{"formula": "HF on clean Pt(111)", "case": "molecularly adsorbed at 0.94 per nm²", "xc": "r2SCAN+rVV10", "shortest nonbonded distance from adsorbate H to surface Pt [Å]": 2.60, "largest change in F-H bond length on adsorption [Å]": 0.014}